Calculations on a tetragonal InZn3Ca4(100) slab (I4/mmm) (13.0 Å film) with HSE06 hybrid DFT (remark: doubtful: it includes the strain energy of another functional's geometry) yield a surface formation energy of 0.71 J m⁻². With HISS, we obtain for a trigonal ZnCd3S3Te(11-20) slab (P3m1) (4.1 Å film) (remark: doubtful: it includes the strain energy of another functional's geometry) a surface formation energy of 0.21 J m⁻². Calculations on a tetragonal PbSr3Te4(110) slab (P4/mmm) (6.6 Å film) with r2SCAN+rVV10 yield a surface formation energy of 0.38 J m⁻². Calculations on a tetragonal Sn2AlTi5(100) slab (I4/mcm) (10.5 Å film) with DFT-LDA (remark: doubtful: it includes the strain energy of another functional's geometry) yield a surface formation energy of 1.98 J m⁻². With r2SCAN+SOC, we obtain for the (101) surface of Nb4ZnSi (P4/mcc) (7.8 Å film) (remark: doubtful: it includes the strain energy of another functional's geometry) a surface formation energy of 2.43 J m⁻². With r2SCAN meta-GGA, we obtain for a tetragonal Rb2Cs2OAt2(100) slab (I4/mmm) (8.5 Å film) a surface formation energy of 0.18 J m⁻². With WC, we obtain for a tetragonal Rh4WMg3(100) slab (I4/mmm) (10.9 Å film) (remark: doubtful: it includes the strain energy of another functional's geometry) a surface formation energy of 2.06 J m⁻². Calculations on a monoclinic Cd2MgO3(010) slab (Cc) (10.4 Å film) with DFT (PBEsol) yield a surface formation energy of 1.05 J m⁻².